Ga substituting for Pt in Pt2In3 (P-3m1) (1 in 12) was studied in HSE06, where its density of states within about 0.4 eV of the Fermi energy equals 0.201 states/eV per atom.
Within HISS, Mo1 V6 W1 (No. 123) is found to have a density of states within about 0.4 eV of the Fermi energy of 1.110 states/eV per atom.
Fe1 Pd3 (No. 194) was studied in r2SCAN+rVV10, where its density of states within about 0.4 eV of the Fermi energy equals 0.651 states/eV per atom, its spin polarisation near the Fermi level equals -39.83 % and its largest atomic spin magnetic moment equals 3.572 Bohr magnetons. As measured, Fe1 Pd3 (Cu3Au (L1_2) type, ordered, Pm-3m) has an ordered moment of 3 μB (for Fe, extrapolated to 0 K, neutron diffraction and magnetization).
V substituting for Ti (14-fold site) in Ti10Sn7 (P-31m) (1 in 20) was studied in HSE06, where its density of states within about 0.4 eV of the Fermi energy equals 0.571 states/eV per atom.
Within r2SCAN+rVV10, the point defect Cd_{Hg} in Ag2 Hg1 Se2 Sn1 Te2 (No. 42) (1 in 4) (remark: doubtful: the average over energy may be far from the value at the Fermi level itself, and can even change the other way) is found to have a density of states within about 0.4 eV of the Fermi energy of 0.119 states/eV per atom.
Within r2SCAN, the neutral point defect Hᵢ in Co1 H6 K2 Mg1 (No. 147) (30-atom cell) is found to have a density of states within about 0.4 eV of the Fermi energy of 0.202 states/eV per atom.
Zr2Co6B (Fm-3m) was studied in r2SCAN+rVV10, where its density of states within about 0.4 eV of the Fermi energy equals 0.392 states/eV per atom, its spin polarisation near the Fermi level equals -54.23 % and its largest atomic spin magnetic moment equals 0.723 Bohr magnetons.
Sc3 Si5 (No. 189) was studied in HSE06, where its density of states within about 0.4 eV of the Fermi energy equals 0.274 states/eV per atom.
Within PBEsol, the neutral point defect Bᵢ in Ag1 Pt8 (No. 139) (27-atom cell) is found to have a density of states within about 0.4 eV of the Fermi energy of 1.020 states/eV per atom.
Within HSE06, the point defect Ag_{Pd} in Al2 Pd1 (No. 225) (1 in 8) is found to have a density of states within about 0.4 eV of the Fermi energy of 0.334 states/eV per atom.
Within TASK, Ni1 Pt4 (No. 87) is found to have a density of states within about 0.4 eV of the Fermi energy of 1.135 states/eV per atom, a spin polarisation near the Fermi level of -44.40 % and a largest atomic spin magnetic moment of 1.058 Bohr magnetons.
Co3IrGa4 (Pmmm) was studied in LDA, where its density of states within about 0.4 eV of the Fermi energy equals 0.580 states/eV per atom and its largest atomic spin magnetic moment equals 0.048 Bohr magnetons.